r²SCAN predicts that a carbon–hydrogen defect pair (C_{S}–Hᵢ) in tungstenite (WS₂) [P6₃/mmc] (2H polytype, at the measured lattice, charge -1, C3v symmetry, local vibrational mode: the 4th highest of 4, 2-fold degenerate) has a share of the mode's kinetic energy (on the defect's C) of 0.85 and a share of the mode's kinetic energy (on the defect's H) of 0.11.

r2SCAN+rVV10 predicts that a free-standing (001) film of 12 cation layers cut from polar orthorhombic (Pca21) Hf0.5Zr0.5O2 (polar axis c, Hf and Zr in alternate planes, 1×2 cell, with 1 × (O²⁻ added on the positive face and O²⁻ taken off on the negative face) per 53 Å² cell) (remark: not checked against measurements; the k-mesh can miss a band edge) has an electron affinity (from the bulk band edge, polarization's positive face) of 2.99 eV and an electron affinity (from the bulk band edge, polarization's negative face) of 3.17 eV.

r²SCAN predicts that an O atom (bonded to 4 Zn; to 1 In and 3 Zn without the defect; 3.52 Å from the defect) at an O vacancy (charge +2; the missing O was bonded to 2 In and 2 Zn; nearest metals In at 2.1 Å, Zn at 2.6 Å, Zn at 2.6 Å, In at 2.7 Å and Zn at 3.2 Å) in indium zinc oxide (amorphous, 1 In per 3 Zn) (remark: not checked against measurements; a learned potential made the glass; includes a lasting rearrangement of the glass; without the cell's charged background, about 0.2 eV higher per unit of positive charge; with the core hole its sign may differ) has an initial-state O 1s binding-energy shift (relative to its element's mean in the defect-free film) of 0.14 eV and an initial-state O 1s binding-energy shift (relative to the same atom without the defect) of -0.01 eV.

rev-vdW-DF2 predicts that the step in which adsorbed CH₃C(CH₂)C(CH₃)CHO and adsorbed O react to give adsorbed CH₃C(CH)C(CH₃)CHO and adsorbed OH on Ru(101̄5) (remark: this method missed its lab check) has an activation barrier from the separately adsorbed reactants of 1.95 eV.

LAK + Boltzmann transport with a constant relaxation time predicts that hexagonal TaSi₂ (r2SCAN structure) (remark: the same calculation in r2SCAN missed its lab check on Hall coefficients for a constant mean free path; the mean Hall coefficient's sign depends on the scattering that is assumed) has an ordinary weak-field Hall coefficient at 295 K (negative if electron-like) (field along a) of -1.66 ×10⁻¹⁰ m³/C, an ordinary weak-field Hall coefficient at 295 K (negative if electron-like) (field along c) of 3.73 ×10⁻¹⁰ m³/C and an ordinary weak-field Hall coefficient at 295 K (negative if electron-like) (averaged over directions) of 0.139 ×10⁻¹⁰ m³/C.

LDA gives polar orthorhombic HfO₂ (space group Pca2_1) with 12.5% of the cations replaced by In and 12.5% by Nb (stress-free, one quasi-random Hf24In4Nb4O64 cell, uniform polarization reversal with the polar and spacer layers swapping roles) (remark: the same calculation in r2SCAN+rVV10 missed its lab check; real films switch at far lower fields) an intrinsic coercive field from the path's steepest slope (forward) of 15.0 MV/cm and an intrinsic coercive field from the path's steepest slope (backward) of 15.4 MV/cm.

rev-vdW-DF2//r2SCAN+rVV10 gives the reaction OH* + iPrOH → OiPr* + H2O (iPrOH = isopropanol) on amorphous Al2O3 with 7.2 OH per nm² (1.11 nm² cell) (remark: not checked against measurements; one patch of a glass that a learned potential made; the slab has a lower form) a reaction energy (from the separated reactants to the adsorbed products) of -0.67 eV, a reaction energy (from the separated reactants to the separated products) of -0.09 eV and a desorption energy of the gaseous product of 0.58 eV.

HSE06//r2SCAN+rVV10 predicts that the removal of one surface atom as MgF2(g) on MgO(100), initially unterminated, after 0.7 O/nm² were exchanged for 2 F each (1.41 nm² cell) (remark: not checked against measurements; an upper bound) has a removal energy (at the easiest site found, with any ligands taken from the surface) of 6.15 eV.